Bi2MnAlO6 (P4/mmm) by HSEsol -> highest spin moment of any atom 3.780 μ_B
Na3Cu3Zn2NiO6 (P31m) by HSE06 -> highest spin moment of any atom 1.656 μ_B